According to RPBE//rev-vdW-DF2, SiHI adsorbed on Si/Ti-terminated Ti5Si3(0001) (remark: the same calculation in rev-vdW-DF2 missed its lab check; its magnetic state may differ from rev-vdW-DF2's; the program warned about an electronic state) has a formation energy (against SiH4(g), HI(g) and H2(g)) of -1.92 eV. At the LDA level, wurtzite Al0.75Sc0.25N doped with 8.33% Y on the cation sites ((0001) film at +1% biaxial strain, one quasi-random Al32Sc12Y4N48 cell) (remark: not checked against measurements) shows a lattice constant a of 3.298 Å and a lattice constant c of 4.895 Å.